First-principles data

Mg5Au [R32], neutral Mg vacancy (next to 2 Au and 10 Mg), 24-atom cell, Mg-rich
functional: r²SCAN+rVV10
remark: doubtful: it includes the strain energy of another functional's geometry
defect formation energy: 0.85 eV

rhombohedral In2GaAlAs4 [#160], neutral missing Al atom, pure-element reservoirs, 32-atom supercell
functional: PET-OMat-S (machine-learned potential)
defect formation energy: 3.27 eV